1. Pt3AuAl8 [Pm-3m]: RPA@r2SCAN AuAl2–PtAl2 mixing energy (Fm-3m endmembers as reference) -10.97 meV per atom
2. PtAuAl4 [P4/mmm]: PET-MAD-S 1.6 (machine-learned potential) (remark: doubtful: the cell and its end members may not have kept one structure) AuAl2–PtAl2 mixing energy (Fm-3m endmembers as reference) -3.043 meV per atom